First-principles data

L12 TiIr₃ (space group Pm-3m) was studied in r²SCAN, where its spin polarisation of the current, negative for the minority spin equals 0.00 %, its lowest plasma frequency of any direction equals 5.88 eV, its highest plasma frequency of any direction equals 5.88 eV, its resistivity times mean free path equals 8.1 10⁻¹⁶ Ω m², its resistivity times mean free path, along the best axis equals 8.1 10⁻¹⁶ Ω m² and its resistivity times mean free path, along the worst axis equals 8.1 10⁻¹⁶ Ω m².